Calculated properties

| Formula | Space group | Case | Theory | Remark | Result |
|---|---|---|---|---|---|
| Cd2SnSe3 | P-3m1 | neutral Se-on-Sn antisite, 24-atom cell, from the pure elements | DFT (LDA) | doubtful: it includes the strain energy of another functional's geometry | defect formation energy 1.72 eV |
| Sn$_3$Ge$_4$Si$_2$C | Cm | - | DFT-PBEsol | - | DOS near E$_F$ (about ±0.4 eV) 0.091 states/eV per atom |
| Ge$_6$Si | P-1 | gallium-on-germanium substitution (GaGe) (site 1 of 6), 1 in 24 | DFT-r2SCAN | doubtful: it includes the strain energy of another functional's geometry | substitution energy 0.24 eV |
| HfGeZrTiO$_8$ | P2 | - | PBEsol+U | - | average volume per atom 12.5 Å³/atom |
| Cs$_3$HBr$_2$ | P-6m2 | (11-20) facet, 9.8 Å film | PBE+D3 | - | electron affinity 0.53 eV |
| YKF$_2$I$_2$ | R3m | 2D sheet, 3 layers | PBE+D3(BJ) | - | mean distance to the closest neighbouring atom 2.637 angstrom; vertical distance between the top and bottom atoms 29.62 angstrom; mean interlayer distance 10.81 angstrom |
| ordered Ge$_{0.5}$Si$_{0.5}$O$_2$ | P-42$_1$m | (100) facet, 4.4 Å film | DFT-PBE | - | IP 7.88 eV |
| ordered ZnS$_{0.5}$Se$_{0.5}$ | Pmc2$_1$ | (010) facet, 20.5 Å film | DFT-PBE | - | E$_{surf}$ 0.30 J m⁻² |
| Ga$_4$AgCuLi$_2$S$_8$ | Amm2 | - | DFT-PBEsol | - | formation energy -0.78 eV atom⁻¹ |
| ordered Sc$_{0.25}$In$_{0.75}$N | P-43m | arsenic-on-nitrogen substitution (AsN), 1 in 16 | DFT (LDA) | doubtful: it includes the strain energy of another functional's geometry | substitution energy 1.67 eV |
| AgY | Pm-3m | (110) surface, 15.2 Å film | WC | - | WF 3.37 eV |
| RbNaH2O2 | Pm | neutral O vacancy (5-fold site), under +1% of biaxial strain in the (001) plane (on the ordered crystal's own axes), 36-atom cell | HSE06@PBE | - | calculated largest gap near E$_F$ 3.961 eV; calculated occupied-unoccupied gap 3.961 eV |